Simulation summary

Si: silicon with 3 Si added, structure ea5492; PBEsol; energy relative to the starting structure 0.35 eV
HfO2: monoclinic HfO2 with 1 C and 4 H added, in charge state +2, structure e26f47; PBEsol; energy relative to the starting structure 0.36 eV